formula & space group & case & functional & calculated maximum bandgap in the neighbourhood of the Fermi energy [eV] & calculated gap between the highest occupied and lowest unoccupied levels [eV] & net magnetic moment of the simulation cell (spin only) [Bohr magnetons] & maximum site-projected spin moment [Bohr magnetons] \\
\hline
LiCaUF8 & I-4, No. 82 & Ti_U, 1/4 substitution & HSE06 hybrid DFT & 1.828 & 0.298 & 2 & 1.005 \\
CsHSe & P-1, No. 2 & H_i[0], calculated in a cell of 36 atoms & HSE06 hybrid DFT & 1.927 & 1.756 & 1 & 0.290 \\